Computed values

GaAlSb₂ (space group P4̄m2), Co in an interstitial position, an ordered alloy by DD-RSH-CAM -> nearest-neighbour distance d_NN of Co (neighbour: Sb), charge +2 2.73 Å, nearest-neighbour distance d_NN of Co (neighbour: Al), charge +1 2.63 Å